Simulation summary

crystal & space group & case & theory & result \\
\hline
Lu$_{4}$RhI$_{5}$ & C2/m, no. 12 & - & r2SCAN+rVV10 & average C$_{abs}$/V of a small sphere in water (λ = 400–700 nm) 9.2 μm² per μm³ \\
NaLi$_{2}$Sb & F$\bar{4}$3m, no. 216 & - & r2SCAN, of the electrons alone, at long wavelengths & index of refraction (n) 2.939; birefringence δ 0.000 \\
Li5Pt3Sb3 & R3m & - & DFT (r2SCAN) & photon-energy span of the hyperbolic band 0.00 eV; chroma √(a*² + b*²) 27; L* value 83; CIELAB a* -9; b* 25; minimum plasma energy over polarizations 2.59 eV \\
LuO(OH) (lutetium oxyhydroxide) & P2$_{1}$/m, no. 11 & - & DFT (r2SCAN) & formation energy from the elements -2.84 eV atom⁻¹ \\
Li$_{6}$MgBr$_{6}$Cl$_{2}$ & Cm, no. 8 & - & DFT (r2SCAN) & formation energy from the elements -1.78 eV atom⁻¹ \\
Be$_{2}$SbI & I$\bar{4}$2d, no. 122 & - & r2SCAN+rVV10 & density 4.66 g/cm^3; decomposition energy (negative if stable) 214 meV per atom; E$_{coh}$ 3.04 eV atom⁻¹ \\
SrBi$_{2}$Te$_{4}$ & R$\bar{3}$m, no. 166 & - & r2SCAN+rVV10 & density 6.74 g/cm^3; decomposition energy (negative if stable) 38 meV per atom; E$_{coh}$ 3.17 eV atom⁻¹ \\
ordered In$_{0.25}$Ga$_{0.75}$Se & Pm, no. 6 & - & r2SCAN+rVV10 & electron effective mass in the lightest direction 0.15 m₀; energy of the next band above the CBM at the same k-point, relative to the CBM 0.27 eV; hole density-of-states effective mass 0.71 m₀; m$_{h}$* along the heaviest direction 1.66 m₀; VB1–VB2 splitting at the VBM 1.26 eV; smallest splitting between the lowest and next conduction bands near the conduction band minimum 0.19 eV \\
CdSb7As & Cm & wavelength: 633, thickness: 10 & r2SCAN+rVV10 & minimum plasma energy over polarizations 0.95 eV; optical reflectance for 633 nm light 66 %; localized surface plasmon resonance quality factor −ε$_{1}$/ε$_{2}$ at 633 nm 0.07; L* value 86; CIELAB a* 1; b* -5 \\
ordered HgBr$_{0.5}$Cl$_{0.5}$ & I4mm, no. 107 & - & r2SCAN+rVV10 & magnetic moment 0.00 μB per atom \\
BaSbO$_{2}$Cl & Cmcm, no. 63 & - & DFT (r2SCAN) & magnetic moment 0.00 μB per atom \\
Cd$_{2}$BeSi$_{2}$O$_{7}$ & P$\bar{4}$2$_{1}$m, no. 113 & - & DFT (r2SCAN) & magnetic moment 0.00 μB per atom \\
Tb2CdO2Cl4 & P-3m1 & temperature: 300 & r2SCAN+rVV10 & lattice thermal conductivity along the most conductive direction at 300 K (dispersion-corrected r2SCAN) 10.6 W m⁻¹ K⁻¹; average lattice thermal conductivity κ$_{L}$ at 300 K without isotope scattering (Boltzmann transport equation, r2SCAN) 7.33 W m⁻¹ K⁻¹; 4ph scattering rate Γ$_{4ph}$ normalised by the total rate for heat-carrying modes at 300 K (BTE with r2SCAN force constants) 8 %; r2SCAN BTE mean free path Λ$_{50}$ at 50% thermal conductivity accumulation at 300 K 37.0 nm \\
Hg$_{2}$SnF$_{6}$ & C2/m, no. 12 & - & r2SCAN+rVV10 & formation energy from the elements -2.11 eV atom⁻¹ \\
SrPtCd & Pnma, no. 62 & - & DFT (r2SCAN) & magnetic moment 0.00 μB per atom \\
LiSbS2 & C2/c & - & hybrid DFT (HSE06) & calculated energy gap 0.89 eV \\